Computed values

Task: estimate the harmonic transition-state theory on rev-vdW-DF2 result for the reaction NH2* + O* → NH* + OH* on Si/Ti-terminated Ti5Si3(0001) (remark: this method missed its lab check on barriers; the program warned about an electronic state; a much lower path may exist).
Answer: log10 of the site-normalized backward rate constant in s⁻¹ at unit coverages, 300 °C -4.4